DFT results

When MgTiAg4 (space group Cmmm) (-0.75% uniaxial strain along [100]) is calculated with EAM (force field) (remark: doubtful: it relaxed to a cell whose proportions differ from the given one's by over 8%), the volume is 18.3 A^3/atom.
When intermetallic MoCo (space group Pnma) is calculated with HSE06, the volume is 12.5 A^3/atom.
We ran r2SCAN on MoTlF$_6$ (molybdenum thallium fluoride) (space group Fm-3m) and found that its volume is 25.5 A^3/atom.
When intermetallic RhCoAl$_2$ (space group P4/mmm) (P4/mmm ordering, 33% unlike pairs) is calculated with PBEsol, the volume is 12.2 A^3/atom.